RuRhCo2 (P4/mmm)
functional: MACE-MPA-0 (machine-learned potential)
lowest optical phonon at the zone centre (negative if imaginary): 115.0 cm⁻¹

GaAl3As3Sb (Cm)
functional: PET-OMAD-S (machine-learned potential)
lowest optical phonon at the zone centre (negative if imaginary): 54.81 cm⁻¹

KSn₂AsBr₂ (P6̄m2)
functional: PBEsol
lowest optical phonon at the zone centre (negative if imaginary): 48.40 cm⁻¹

Ge₅STe₄ (Cm)
functional: MACE-MPA-0 (machine-learned potential)
lowest optical phonon at the zone centre (negative if imaginary): 40.08 cm⁻¹